Simulation summary

## C11b Cr2Al [I4/mmm], (110) surface, 10.3 Å film
DFT-LDA results
remark: doubtful: it includes the strain energy of another functional's geometry
specific surface energy: 2.67 J m-2

## InAl2P3 [Imm2], (010) surface, 11.9 Å film
DFT (PBE) results
remark: doubtful: it includes the strain energy of another functional's geometry
specific surface energy: 0.89 J m-2

## silica(100) surface [Pna21, no. 33], t_film = 10.2 Å
DFT (PBEsol) results
specific surface energy: 2.05 J m-2
experiment: SiO2 (phase not stated): mean surface energy = 0.307 J/m² (silica)

## Fe4Ni intermetallic [C2/m, no. 12], (100) surface plane, t_film = 5.7 Å
DFT (PBEsol) results
specific surface energy: 3.23 J m-2

## Cu2Sb-type dimanganese arsenide(001) surface, t_film = 6.3 Å
SevenNet-l3i5 (machine-learned potential) results
specific surface energy: 0.97 J m-2

## rock-salt MgS [Fm-3m], (001) surface, 7.8 Å film
MACE-MPA-0 (machine-learned potential) results
specific surface energy: 0.39 J m-2

## Pt2Mo-type MoNi2(001) surface [Immm, no. 71], t_film = 3.8 Å
DFT (PBEsol) results
specific surface energy: 3.03 J m-2

## PbHCl [P63/mmc], (11-20) surface, 5.9 Å film
PET-MAD-S 1.6 (machine-learned potential) results
specific surface energy: 0.25 J m-2

## CsI3 [Pnma], (001) surface, 15.1 Å film
PET-OMat-S (machine-learned potential) results
specific surface energy: 0.05 J m-2

## calcium nitride hydride(10-10) surface [P-3m1, no. 164], t_film = 6.0 Å
PET-OMat-S+D3(BJ) (machine-learned potential) results
specific surface energy: 0.67 J m-2

## orthorhombic PtSi [Pnma], (100) surface, 8.4 Å film
PET-OMAD-S (machine-learned potential) results
specific surface energy: 1.65 J m-2

## Mg3Zn3SSe5 [Cm], (010) surface, 12.3 Å film
PET-MAD-S 1.6 (machine-learned potential) results
specific surface energy: 0.47 J m-2

## ordered MgS0.5Se0.5(110) surface [P4/mmm, no. 123], t_film = 8.0 Å
DFT (PBEsol) results
specific surface energy: 0.44 J m-2

## In3Ga2As3Sb2 [R3m], (11-20) surface, 4.3 Å film
PET-OMat-S+D3(BJ) (machine-learned potential) results
specific surface energy: 0.52 J m-2

## lanthanum aluminate(100) surface [I4/mcm, no. 140], t_film = 5.4 Å
MACE-MPA-0 (machine-learned potential) results
specific surface energy: 1.01 J m-2

## La2SbBi(11-20) surface [R-3m, no. 166], t_film = 6.9 Å
DFT (PBE) results
remark: doubtful: it includes the strain energy of another functional's geometry
specific surface energy: 0.92 J m-2